Interstitial Co in monoclinic HfO2 (P21/c) (charge +1, spin 1, about Ci symmetry, nucleus: Co with 4 O at 2.00 to 2.04 Å and 2 Hf at 2.48 Å, part of the defect and with the most spin) was studied in PBEsol on HSE06 geometries, where its Voronoi spin population of the atom equals 1.808 electrons. Within r2SCAN + T-matrix and Boltzmann transport, a N_O center in m-ZrO2 (threefold-coordinated O site, -1 charge state, free-carrier scattering neglected, defect concentration 1×10²⁰ cm⁻³, directionally averaged) (remark: this method missed its lab check on dopants that give free carriers; the defect's scattering is probably a little low; the host's anharmonic force constants fit less well than usual) is found to have a suppression of the phonon thermal conductivity at 300 K of 2.0 % and a defect-induced thermal resistivity at 300 K of 1.9 m K/kW. Within harmonic transition-state theory on rev-vdW-DF2, the reaction Ni(tmeda)Cl* → Ni(tmeda)* + Cl* on Al/Ni-terminated NiAl(110) (tmeda: tetramethylethylenediamine) (remark: this method missed its lab check on barriers; no saddle, as the path falls straight to the products) is found to have a lg(k_fwd/s⁻¹) at 200 °C of 11.1, a lg(k_fwd/s⁻¹) at 300 °C of 11.3, a lg(k_fwd/s⁻¹) at 400 °C of 11.6 and a log10 of the reverse rate coefficient in s⁻¹ per surface site at 300 °C, for unit coverages of the reacting species of 11.2. Nb on Cu's site in θ-CuAl2 (I4/mcm) was studied in RPBE (remark: not checked against measurements), where its trace of the relaxation volume tensor equals 14.2 Å³, its rate of change of formation energy with (001) in-plane biaxial tensile strain equals -101 meV/% and its formation energy change per unit tensile strain under [100] uniaxial stress equals -32 meV/%.